When LaY2Ir2PtZn3 (space group Amm2) is calculated with r2SCAN, the partial DOS of La 5d states at E_F per eV and La atom is 0.69, the partial DOS of La 4f states at E_F per eV and La atom is 0.096, the partial DOS of Y 4d states at E_F per eV and Y atom is 0.64, the partial DOS of Ir 5d states at E_F per eV and Ir atom is 0.31, the partial DOS of Pt 5d states at E_F per eV and Pt atom is 0.13 and the partial DOS of Zn 3d states at E_F per eV and Zn atom is 0.008. When Sc₆ZnP₂S₃ (space group C2/m) is calculated with r2SCAN, the E_form is -1.7 eV atom⁻¹. When CsBiSeS (space group R3m) is calculated with r²SCAN shifted to the HSE06 gap with spin–orbit coupling, the refractive index at 589 nm (E ⊥ c) is 4.01 and the index of refraction for c-polarized light (589 nm) is 3.28. We ran r2SCAN on AlTaO₄ (space group Pnc2) and found that its EFG V_zz (Al) is -1.21 ×10²¹ V/m², its asymmetry parameter of the electric field gradient at Al is 0.50, its Al quadrupolar coupling constant C_Q (absolute value) is 4.30 MHz, its frequency of the uppermost Al NQR line is 1.24 MHz, its EFG V_zz (Ta) is 31.9 ×10²¹ V/m² and its asymmetry parameter of the electric field gradient at Ta is 0.09.